Calculated properties

- tetragonal Cd1 Mg1 S4 Zn2 [P-42m, tetragonal], biaxial ε∥ = -2%, (001) plane: r2SCAN lowest optical-branch frequency at the BZ center (negative for an imaginary mode) 68.83 cm-1